At the r2SCAN+rVV10 level, the ligand transfer F* + AlH(CH3)2 → H* + AlF(CH3)2, which hands H to a top Si atom (originally bonded to 3 O and 1 F) on amorphous SiO2 with 4.1 F per nm² (1.45 nm² cell) (remark: not checked against measurements; one patch of a glass that a learned potential made; the surface is metastable, as it has a lower form) shows an adsorption energy before reaction (negative if bound) of -0.70 eV, a reaction energy (from the separated reactants to the separated products) of -0.50 eV, a reaction energy (from the separated reactants to the adsorbed products, before desorption) of -0.77 eV and a desorption energy of the gaseous product of 0.28 eV.
At the HSE06-D3(BJ)//r2SCAN+rVV10 with a ωB97M-V cluster correction level, the reaction N-SiH2(NEt2)* + NH2 → N-SiH(NH2)(NEt2)* + H (ligand's substitution by a radical; following N-H* + SiH2(NEt2)2 → N-SiH2(NEt2)* + HNEt2; the grafted Si is bonded to one NH of the surface) on beta-Si3N4 (0001) surface, 6.0 NH2/nm² + 6.0 NH/nm² (1.50 nm² simulation cell) (remark: not checked against measurements; an electron probably moves on adsorption; the surface has already gained unpaired spins) shows an adsorption energy before reaction (negative if bound) of -0.47 eV.
According to rev-vdW-DF2//r2SCAN+rVV10, the etch step (*Ge)SiI3 + I(g) → *Ge• + SiI4(g) (I• breaking the last Si-Ge back bond, from the Si side) on Ge(111) with one H on each top Ge atom (in-plane supercell area: 1.25 nm2) (remark: not checked against measurements; without the halogen atom's spin-orbit coupling) has an adsorption energy before reaction (negative if bound) of -0.46 eV and a reaction energy (from the separated reactants to the separated products, at the best site found) of -0.41 eV.
At the RPBE//r2SCAN+rVV10 level, the reaction PH2C(CH3)3(g) → PH2* + C(CH3)3* (dissociative adsorption) at the two atoms of one dimer (bare Si and bare Si) on otherwise H-covered Si(001)-2×1 (2.36 nm² cell) (remark: not checked against measurements) shows an adsorption energy before reaction (negative if bound) of -0.59 eV and a reaction energy (from the separated reactants to the product) of -1.52 eV.